DFT results

formula, space group, functional, remark, enthalpy of formation [eV atom⁻¹]
In2TlAlSb4, P-4m2, PBEsol, doubtful: it includes the strain energy of another functional's geometry, -0.01